{"compound": "substitutional N at the O site in low-density amorphous InGaZnO4 (ρ = 5.53 g/cm³)", "system": "at an O site originally bonded to Ga at 1.88 Å, Zn at 1.96 Å, Zn at 2.03 Å, Zn at 2.12 Å", "method": "HISS", "remark": "a learned potential made the glass; not checked against measurements, and a related check on crystals missed; a single hole may be bound too weakly; one site in one model; includes a lasting rearrangement of the glass", "effective correlation energy U [eV]": -0.56}
{"compound": "H interstitial near the nitrided SiO2/4H-SiC interface on the polar (0001) and (000-1) faces", "system": "4.9 Å into the 4H-SiC from interface 1, the Si face, (0001), of 4H-SiC against nitrided SiO2, bonded to 1 C + 1 Si at charge +1, bonded to 2 Si at charge -1", "method": "hybrid DFT (HSE06)", "remark": "one site in one model; its depth differs with its charge; this method missed its lab check", "effective correlation energy U (charge 0) [eV]": -1.59}
{"compound": "interstitial O in amorphous In2O3", "system": "at a site where it rests at charge 0 as a peroxide ion, with O bonded to In at 2.13 Å, In at 2.32 Å, and O bonded to In at 2.18 Å, In at 2.20 Å, In at 2.47 Å", "method": "hybrid DFT (HSE06)", "remark": "a learned potential made the glass; not checked against measurements, and a related check on crystals missed; a single hole may be bound too weakly; one site in one model", "effective correlation energy U [eV]": 0.26}
{"compound": "interstitial H near the interface of SiO2 on Si(111)", "system": "5.3 Å into the amorphous SiO2 from interface 2, bonded to 1 O at charge +1, bonded to 1 Si at charge -1", "method": "TASK", "remark": "one site in one model; the same calculation in HSE06 missed its lab check", "effective correlation energy U (charge 0) [eV]": -1.07}
{"compound": "O interstitial in amorphous In-Ga-Zn-O (In:Ga:Zn = 3:1:1)", "system": "at a site where it rests at charge 0 as a peroxide ion, with O bonded to In at 2.26 Å, In at 2.29 Å, In at 2.31 Å, and O bonded to In at 2.27 Å, In at 2.28 Å", "method": "HSE06 (relaxed in HSE06)", "remark": "a learned potential made the glass; not checked against measurements, and a related check on crystals missed; one site in one model", "effective correlation energy U [eV]": -0.36}
{"compound": "N on O's site in amorphous In-Ga-Zn oxide (In:Ga:Zn = 2:3:1)", "system": "at an O site originally bonded to Ga at 1.86 Å, In at 2.05 Å, Ga at 2.23 Å", "method": "HSE06 (relaxed in HSE06)", "remark": "a learned potential made the glass; not checked against measurements, and a related check on crystals missed; one site in one model; may include the glass's own relaxation", "effective correlation energy U [eV]": -0.54}
{"compound": "V_O near the interface of orthorhombic Hf0.5Zr0.5O2 with its (100) face on amorphous SiO2", "system": "5.9 Å into the orthorhombic Hf0.5Zr0.5O2 from interface 1, at a site bonded to 1 Hf + 2 Zr", "method": "HISS", "remark": "one site in one model; the same calculation in HSE06 missed its lab check", "effective correlation energy U (charge +1) [eV]": 0.49, "effective correlation energy U (charge 0) [eV]": 1.06, "effective correlation energy U (charge -1) [eV]": 0.16}
{"compound": "interstitial molecular O2 in amorphous In-Ga-Zn-O with In:Ga:Zn of 3:2:1", "system": "at a site beside a void where it rests at charge 0 as a triplet O2 molecule, with O bonded to Zn at 2.36 Å, and O bonded to no metal", "method": "HSE06 (relaxed in HSE06)", "remark": "a learned potential made the glass; not checked against measurements, and a related check on crystals missed; one site in one model", "effective correlation energy U [eV]": 0.05}